Simulation summary

According to RPBE on r2SCAN geometries, a nickel substitutional on ruthenium (Ni(Ru)) in RuTi in Pm3̄m (remark: not checked against measurements) has a solution energy (against bulk Ni and bulk Ru) of 1.04 eV.
According to r²SCAN, an osmium substitutional on carbon (Os(C)) in Mo₂C in Pbcn (remark: not checked against measurements) has a solution energy (against bulk Os and diamond) of 5.58 eV.
At the optB86b-vdW on r2SCAN geometries level, a niobium substitutional on iridium (Nb(Ir)) in IrSi in Pnma (chemical potentials bounded by the elemental phases or spontaneous vacancy formation, competing compounds not considered) (remark: not checked against measurements) shows a solution energy (Ir-rich, Nb from bulk Nb) of 0.72 eV and a solution energy (Si-rich, Nb from bulk Nb) of -0.58 eV.
According to PBEsol on r2SCAN geometries, Ga interstitial in a-Zn₂SiO₄ (total charge +1, EF halfway between the band edges, sample mean over cells with the metal at each cell's lowest-energy site) (remark: not checked against measurements; a learned potential made the glass) has a solution energy (against bulk Ga) of -0.96 eV and a solution energy (against a free Ga atom) of -4.02 eV.
At the PBEsol on r2SCAN geometries level, an iron substitutional on hafnium (Fe(Hf)) in HfC in Fm3̄m (chemical potentials bounded by the elemental phases or spontaneous vacancy formation, competing compounds not considered) (remark: not checked against measurements) shows a solution energy (Hf-rich, Fe from bulk Fe) of 4.15 eV and a solution energy (C-rich, Fe from bulk Fe) of 2.93 eV.
According to r2SCAN+rVV10 on rescaled r2SCAN geometries, the bound P–vacancy pair, with the vacancy on the N site, in TaN in P6̄m2 (P neighbouring 6 Ta and 8 N, vacancy creation included, P from PH₃ precursor giving off H₂, N removed to its elemental phase) (remark: not checked against measurements) has a solution energy (without zero-point energy) of 3.30 eV and a solution energy (with zero-point energy from r2SCAN) of 3.15 eV.
According to r²SCAN, interstitial indium (Inᵢ) in Mo₃Si in Pm3̄n (remark: not checked against measurements; it pushes an atom of Si off its site) has a solution energy (against bulk In) of 7.94 eV.
At the r²SCAN level, a niobium substitutional on aluminum (Nb(Al)) in RuAl in Pm3̄m (chemical potentials bounded by the elemental phases or spontaneous vacancy formation, competing compounds not considered) (remark: not checked against measurements) shows a solution energy (Ru-rich, Nb from bulk Nb) of -1.65 eV and a solution energy (Al-rich, Nb from bulk Nb) of -0.23 eV.
At the HSE06 on r2SCAN geometries level, Zn interstitial in a-WO₃ (total charge +2, EF halfway between the band edges, sample mean over cells with the metal at each cell's lowest-energy site) (remark: not checked against measurements; a learned potential made the glass; the glass settled further in some cells) shows a solution energy (against a free Zn atom) of -6.11 eV.
At the RPBE on r2SCAN geometries level, a zinc substitutional on nitrogen (Zn(N)) in Ta₄N₃ in I4/mmm (vacancy-ordered rock-salt structure, lowest-energy inequivalent site) (remark: not checked against measurements) shows a solution energy (against bulk Zn and N2) of 5.76 eV.
At the optB86b-vdW on r2SCAN geometries level, interstitial gold (Auᵢ) in Ni₃Si in Pm3̄m (remark: not checked against measurements; it pushes an atom of Ni off its site) shows a solution energy (against bulk Au) of 4.34 eV.
According to RPBE on r2SCAN geometries, substitutional tungsten (W(Ag)) in Ag in Fm3̄m (remark: not checked against measurements) has a solution energy (against bulk W) of 3.50 eV.
According to r²SCAN, one additional Ag atom in an amorphous borosilicate network with four B atoms per 15 Si atoms (in the 0 charge state, mean over the most stable site of each cell) (remark: not checked against measurements; the glass is a bond-switching model) has a solution energy (against bulk Ag) of 2.62 eV and a solution energy (against a free Ag atom) of -0.25 eV.
According to PBEsol on rescaled r2SCAN geometries, the P–vacancy complex in Al in Fm3̄m (P coordination: 12 Al, incl. E_f(vacancy), P source: P2 gas) (remark: not checked against measurements) has a solution energy (without zero-point energy) of -0.72 eV and a solution energy (with zero-point energy from r2SCAN) of -0.73 eV.
According to r²SCAN, interstitial rhenium (Reᵢ) in Ti₂AlC in P6₃/mmc (remark: not checked against measurements) has a solution energy (against bulk Re) of 1.65 eV.
At the r²SCAN level, Ca on Al's site in NiAl in Pm-3m (remark: not checked against measurements) shows a solution energy (against bulk Ca and bulk Al) of 2.95 eV.